transition-state theory on optB88-vdW//r2SCAN+rVV10 gives the reaction [C6H6N]* + MoO2Cl2 → Cl* + [C6H6N]MoO2Cl at a full inhibitor layer of aniline (bound by aniline + OH* → C6H6N* + H2O; 4.3 per nm²) on amorphous InGaZnO$_4$ with 6.9 OH per 100 Å² of surface (1.16 nm² periodic slab, gas held at 10 Pa) (remark: not checked against measurements; from a constrained structure, not a true saddle; one patch of a glass that a learned potential made; the slab has a lower form; with estimated vibrations) an Arrhenius activation energy E$_a$ with the adsorbed state as initial state, T = 400 °C of 0.80 eV, a log k (base 10, k in s⁻¹) for the surface reaction from the adsorbed state at 400 °C of 6.7, a log k$_b$ (base 10, backward reaction, s⁻¹) at 400 °C of 5.0 and a log10 of the probability of reaction per gas-surface collision at 400 °C of -5.3.